First-principles data

Within PBEsol on HSE06 geometries, interstitial C in wurtzite AlN (P63mc) (charge 0, spin 1, about Cs symmetry) (remark: the ground state is unsure) is found to have a total aluminum spin population of 0.35 electrons, a total carbon spin population of 0.76 electrons and a total nitrogen spin population of 0.90 electrons.
Within PBEsol on HSE06 geometries, F incorporated on the O sublattice in θ-Al₂O₃ (charge state 0, total spin 1/2, O site with CN = 3 (avg. O–Al 1.79 Å), point group ≈ Cs) (remark: this charge is never the stable one) is found to have a total aluminum spin population of 0.59 electrons, a total fluorine spin population of 0.10 electrons and a total oxygen spin population of 0.31 electrons.